compound  symmetry  case  method  remark  result
C3Si5  P-4m2, #115  P = 6 GPa  N12  doubtful  density of electronic states g(E) within roughly 0.2 eV on either side of the Fermi level 0.268 states/eV per atom
cubic O3SrV  Pm-3m, #221  under uniaxial strain of +1% in the [110] direction  DFT-PBEsol  -  density of electronic states g(E) within roughly 0.2 eV on either side of the Fermi level 0.320 states/eV per atom; degree of spin polarisation around EF 10.48 %; energy difference ΔE with respect to the unstrained lattice 0.944 meV atom⁻¹; uniaxial stress σ (positive in tension) 2.894 GPa
MoPtTi2  P4/mmm, #123  -  GAM  -  density of electronic states g(E) within roughly 0.2 eV on either side of the Fermi level 0.746 states/eV per atom; mean carrier speed at the Fermi energy 3.385 10⁵ m/s
KPrS2  R-3m, #166  -  PBEsol+SOC  doubtful: the cells may be in different spin or electronic states, so their differences needn't come from the stated change  density of electronic states g(E) within roughly 0.2 eV on either side of the Fermi level 1.795 states/eV per atom
W2Ta3Ni  P4/mmm  +2.25% shear strain between [001] and [100]  DFT-r2SCAN  -  density of electronic states g(E) within roughly 0.2 eV on either side of the Fermi level 0.886 states/eV per atom; energy difference ΔE with respect to the unstrained lattice 1.752 meV atom⁻¹; shear stress τ 1.564 GPa
BIn3P4  R-3m, #166  P = 6 GPa  DFT-r2SCAN  doubtful: the k-mesh, or the interpolation on it, may be too coarse  density of electronic states g(E) within roughly 0.2 eV on either side of the Fermi level 0.385 states/eV per atom
CoIn2Sc3  P4/mmm, #123  -  TASK  -  density of electronic states g(E) within roughly 0.2 eV on either side of the Fermi level 0.341 states/eV per atom; degree of spin polarisation around EF -15.45 %; largest local spin magnetic moment μ_spin 1.460 Bohr magnetons
AsLaNNi2  Cmcm, #63  +1.5% [001]/[010] shear strain  LDA (VWN)  -  density of electronic states g(E) within roughly 0.2 eV on either side of the Fermi level 0.707 states/eV per atom
AlMo4Ti5  P4/mmm, #123  -  r2SCAN+rVV10  -  density of electronic states g(E) within roughly 0.2 eV on either side of the Fermi level 1.289 states/eV per atom
Al5CuRh4  P4/mmm, #123  -  MGGAC  -  density of electronic states g(E) within roughly 0.2 eV on either side of the Fermi level 0.227 states/eV per atom
Cd2Fe3Ti  P4/mmm, #123  in the TiFe3Al2 lattice  DFT-PBEsol  -  density of electronic states g(E) within roughly 0.2 eV on either side of the Fermi level 0.799 states/eV per atom; degree of spin polarisation around EF -45.99 %; largest local spin magnetic moment μ_spin 2.001 Bohr magnetons
Cs3Hg3P2  R-3m  -  DFT (LDA)  -  density of electronic states g(E) within roughly 0.2 eV on either side of the Fermi level 0.842 states/eV per atom